First-principles data

* B1 yttrium antimonide, (001)-oriented surface, 15.3 Å thick: r2SCAN+rVV10 average DOS within approximately ±0.2 eV of the Fermi level 0.082 states/eV per atom
* CeSeH in P6₃/mmc, #194, iodine substitutional on selenium, substituted fraction x = 1/8: r2SCAN (remark: doubtful: the cell isn't fully relaxed) total spin magnetic moment of the cell 8.987 μ_B, highest spin moment of any atom 1.064 μ_B
* Ga₂GeO₅ in Pnnm, #58, beryllium substitutional on gallium (6-fold site), substituted fraction x = 1/8: HSE06 (remark: doubtful) calculated maximum bandgap in the neighbourhood of the Fermi energy 2.876 eV
* TiNbGa6 in P4/mmm, neutral Nb vacancy, 32-atom cell: TM average DOS within approximately ±0.4 eV of the Fermi level 0.298 states/eV per atom
* Y3ZnN in Cmcm: BEEF-vdW calculated band gap Eg 0.00 eV
* infinite-layer SrCuO2 in P4/mmm, Ge substituting for Cu, 1 in 8: LDA average DOS within approximately ±0.4 eV of the Fermi level 0.145 states/eV per atom
* MnPd₄Cu₃Ni in Fmm2, #42: HSE06 (remark: doubtful: it includes the strain energy of another functional's geometry) ΔHf -0.27 eV per atom
* BaAg₂VS₄ in I222, #23: HSE06 magnetic moment per atom 0.12 Bohr magnetons per atom
* Mg₃Tb in Fm3̄m, #225: r2SCAN (remark: doubtful) average DOS within approximately ±0.2 eV of the Fermi level 1.975 states/eV per atom, mean Fermi velocity ⟨vF⟩ 1.374 10⁵ m/s, degree of spin polarisation around EF -77.57 %
* CdZn₅SeTe₅ in P3m1, #156, antimony substitutional on selenium, substituted fraction x = 1/4: r2SCAN lattice parameter a 4.318 Å, c-axis lattice parameter 21.45 Å, average bond length at the dopant site (4 nearest neighbors) 2.703 Å, per-atom volume change ΔV/V0 0.757 %
* CaIrP in P213, (001) surface, 6.1 Å film: HSE12s work function Φ 3.73 eV
* sodium hexachloropalladate, neutral sodium on the palladium site in a sheet, 36-atom supercell: TPSS work function Φ 7.71 eV
* Fe₁₀Si, (100) thin film, film thickness ~10 Å: HSE06 average DOS within approximately ±0.2 eV of the Fermi level 0.249 states/eV per atom, degree of spin polarisation around EF -15.14 %, highest spin moment of any atom 3.266 μ_B
* Cd₂Ge₂P₃As in C2, #5, silicon substitutional on arsenic, substituted fraction x = 1/4: PBEsol (remark: doubtful) substitution energy 1.22 eV
* Y3IrO in Cmcm, (100) surface, 3.7 Å film: SevenNet-l3i5 (machine-learned potential) surface energy γ 0.54 J/m²
* RbKSe₅ in Cm, #8, (010)-oriented surface, 21.0 Å thick: PBEsol surface energy γ 0.26 J/m²